Simulation summary

With evGW0@r²SCAN, we obtain for Rb2NaInCl6 (Fm-3m) a calculated minimum direct energy gap of 6.520 eV and a median optical transition energy of 13.19 eV. With DFT-HSE06, we obtain for LiY2AuO2Te2 (P-4m2) a calculated minimum direct energy gap of 2.067 eV. With DFT-HSE06, we obtain for InN (F-43m) ((110) biaxial strain, ε = -3%) a calculated minimum direct energy gap of 0.546 eV, a ΔE vs. the undeformed cell of 24.70 meV per atom and a mean biaxial stress (tension positive) of -8.310 GPa. Measurements on unstrained InN (zincblende, F-43m) find a band gap of 0.61 eV (direct). Calculations on Ag2RaSiS4 (I-42m) with DFT-HSE06 yield a calculated minimum direct energy gap of 2.844 eV.